Calculated properties

1. Cs₂RbIn₂AlSe₆ in C2: r²SCAN+rVV10 share of the equilibrium shape on its main form of face 64 %
2. Ti4C3Bi in P21/m: DFT-r2SCAN share of the equilibrium shape on its main form of face 90 %
3. RbHf₅N₆ in R3̄m: DFT-r2SCAN share of the equilibrium shape on its main form of face 62 %, elongation of the equilibrium shape 1, sphericity of the equilibrium shape 0.70, formation energy of a 5 nm particle -1.586 eV per atom
4. Cs₄Ag₂₁Cd₁₂ in P3̄: r²SCAN+rVV10 share of the equilibrium shape on its main form of face 75 %, elongation of the equilibrium shape 1
5. Sc₆InHf₂As₃S₉ in P3̄m1: DFT-r2SCAN share of the equilibrium shape on its main form of face 82 %, elongation of the equilibrium shape 1
6. Sc3TaN4 in Cmmm: DFT-r2SCAN (remark: 100% if the elements aren't told apart) share of the equilibrium shape on its main form of face 68 %
7. Sc3C2Br in P-3m1: DFT-r2SCAN share of the equilibrium shape on its main form of face 53 %, elongation of the equilibrium shape 1, sphericity of the equilibrium shape 0.71, formation energy of a 5 nm particle -0.943 eV per atom
8. KHf₂Ti₃C₄O₂ in P3̄m1: DFT-r2SCAN share of the equilibrium shape on its main form of face 53 %, elongation of the equilibrium shape 1, sphericity of the equilibrium shape 0.70, formation energy of a 5 nm particle -1.490 eV per atom